Calculated properties

| Crystal | Space group | Case | Method | Remark | Work function [eV] |
|---|---|---|---|---|---|
| Cu4PdZn5 | - | (110)-cut slab, ~8 Å thick, outermost Zn replaced by Mg | WC | - | 3.67 |
| (1 1 0)-oriented AgCu6 surface | Immm, orthorhombic | 6.3 Å thick film | DFT (PBEsol) | - | 4.86 |
| (1 1 0)-oriented In4PdY5 surface | P4/mmm, tetragonal | 9.9 Å thick film | DFT (r2SCAN) | - | 3.43 |
| TiCu2Al | Fm-3m | (110) surface, 4.2 Å film | DFT (r2SCAN) | - | 4.35 |
| (1 0 0)-oriented GeHfMo surface | Pnma, orthorhombic | 3.5 Å thick film | HSE12s | - | 3.47 |
| Pt5Al | C2/m | (100) surface, 11.5 Å film | HISS | - | 5.46 |
| (0 1 0)-oriented CaGePd surface | P21/c, monoclinic | 11.4 Å thick film | DFT (LDA) | - | 3.37 |
| (11-20)-oriented CoIr2Zn surface | R3m, rhombohedral | 4.0 Å thick film | DFT (r2SCAN) | - | 4.26 |
| (1 0 1)-oriented AsAuZr4 surface | P4/mcc, tetragonal | 6.3 Å thick film | hybrid DFT (HSE06) | - | 3.56 |
| AsBaPd | - | (11-20)-cut slab, ~9 Å thick, outermost Pd replaced by Pt | vdW-DF2 | - | 3.70 |
| (0 0 1)-oriented ScW surface | P4/nmm, tetragonal | 22.5 Å thick film | r2SCAN+SOC | - | 2.99 |
| (0 0 1)-oriented HfNi4P2 surface | P42/mnm, tetragonal | 7.1 Å thick film | DFT (PBEsol) | - | 4.67 |
| (0 0 1)-oriented Ba2Cu4Zn5 surface | C2/m, monoclinic | 6.2 Å thick film | DFT (PBEsol) | - | 3.08 |
| VPt3 | Pm-3m | (311) surface, 7.0 Å film | DFT (r2SCAN) | doubtful | 5.06 |
| (1 1 0)-oriented AuCuPt4 surface | P4/mmm, tetragonal | 9.8 Å thick film | r2SCAN+SOC | - | 5.50 |
| (1 1 0)-oriented Ag5Mg4Zn surface | P4/mmm, tetragonal | 4.6 Å thick film | hybrid DFT (HSE06) | - | 3.86 |
| (1 0 0)-oriented AsIrTe surface | Pmn21, orthorhombic | 9.8 Å thick film | TM | - | 4.89 |
| (1 0 0)-oriented AlCrCu surface | P4/nmm, tetragonal | 8.8 Å thick film | hybrid DFT (HSE06) | - | 3.85 |
| (1 1 0)-oriented Hf5Pd3 surface | P4/mmm, tetragonal | 6.9 Å thick film | DFT (r2SCAN) | - | 3.82 |
| (1 0 0)-oriented AuPtW surface | P4/nmm, tetragonal | 9.7 Å thick film | vdW-DF3-opt2 | - | 5.05 |
| (1 1 0)-oriented MgPd8 surface | I4/mmm, tetragonal | 11.7 Å thick film | r2SCAN+SOC | - | 4.97 |
| (11-20)-oriented CScSnZr surface | P-6m2, hexagonal | 8.3 Å thick film | DFT (PBEsol) | - | 3.38 |
| Rh3Ga | Pmmn | (100) surface, 8.7 Å film | DFT (LDA) | - | 5.18 |
| Hf3Se10Ta2 | C2/m, monoclinic | 2D sheet, 1-layer | optB88-vdW | - | 5.41 |
| (1 1 0)-oriented AgCaSr surface | C2/m, monoclinic | 16.1 Å thick film | hybrid DFT (HSE06) | - | 2.55 |
| (1 0 1)-oriented Co7Mn3 surface | P4/mmm, tetragonal | 9.6 Å thick film | DFT (r2SCAN) | not the ground state; doubtful | 4.32 |
| (1 1 0)-oriented InSbSn2 surface | I-42d, tetragonal | 7.0 Å thick film | DFT (r2SCAN) | doubtful: the k-mesh, or the interpolation on it, may be too coarse | 4.36 |
| (1 0 0)-oriented GeNiZr4 surface | I422, tetragonal | 13.0 Å thick film | hybrid DFT (HSE06) | - | 2.91 |
| NbTe2 | P-6m2 | sheet, 3 layers | v2-sregTM | - | 5.26 |
| (1 0 0)-oriented AuIrTi surface | C2/m, monoclinic | 13.1 Å thick film | DFT (r2SCAN) | - | 4.73 |
| (1 0 0)-oriented AgAl surface | P4/mmm, tetragonal | 12.8 Å thick film | vdW-DF | - | 3.99 |
| (0 1 0)-oriented Cr3V surface | Cmcm, orthorhombic | 8.0 Å thick film | DFT (LDA) | - | 4.78 |